{"formula": "gaseous Co(EtCp)F", "case": "name: (ethylcyclopentadienyl)fluorocobalt", "xc": "binary-encounter-Bethe (BEB) theory on Hartree-Fock orbitals with an ωB97M-V threshold", "remark": "not checked against measurements; its ionization threshold is unsure", "ionization rate constant Kiz for Maxwellian electrons at Te = 2 eV [m³/s]": 4.9e-16, "ionization rate constant Kiz for Maxwellian electrons at Te = 3 eV [m³/s]": 3.5e-15, "ionization rate constant Kiz for Maxwellian electrons at Te = 5 eV [m³/s]": 2.1e-14, "ionization rate constant Kiz for Maxwellian electrons at Te = 10 eV [m³/s]": 1.1e-13}
{"formula": "gaseous SiH(SiH3)2", "case": "name: hydridobis(silyl)silicon", "xc": "binary-encounter-Bethe (BEB) theory on G0W0 levels//ωB97X-D3(BJ)", "remark": "not checked against measurements", "ionization rate constant Kiz for Maxwellian electrons at Te = 2 eV [m³/s]": 6.1e-16, "ionization rate constant Kiz for Maxwellian electrons at Te = 3 eV [m³/s]": 4.3e-15, "ionization rate constant Kiz for Maxwellian electrons at Te = 5 eV [m³/s]": 2.5e-14, "ionization rate constant Kiz for Maxwellian electrons at Te = 10 eV [m³/s]": 1.2e-13}
{"formula": "gaseous PbS", "case": "name: lead monosulfide", "xc": "binary-encounter-Bethe (BEB) theory on G0W0 levels//ωB97X-D3(BJ)", "remark": "not checked against measurements; too low, as an outer core shell is left out", "ionization rate constant Kiz for Maxwellian electrons at Te = 2 eV [m³/s]": 8.7e-16, "ionization rate constant Kiz for Maxwellian electrons at Te = 3 eV [m³/s]": 5.3e-15, "ionization rate constant Kiz for Maxwellian electrons at Te = 5 eV [m³/s]": 2.5e-14, "ionization rate constant Kiz for Maxwellian electrons at Te = 10 eV [m³/s]": 9.6e-14}
{"formula": "gaseous Ru(CO)4(PH3)", "case": "name: tetracarbonyl(phosphine)ruthenium", "xc": "binary-encounter-Bethe (BEB) theory on G0W0 levels//ωB97X-D3(BJ)", "remark": "not checked against measurements", "ionization rate constant Kiz for Maxwellian electrons at Te = 2 eV [m³/s]": 9.5e-16, "ionization rate constant Kiz for Maxwellian electrons at Te = 3 eV [m³/s]": 5.8e-15, "ionization rate constant Kiz for Maxwellian electrons at Te = 5 eV [m³/s]": 3.2e-14, "ionization rate constant Kiz for Maxwellian electrons at Te = 10 eV [m³/s]": 1.5e-13}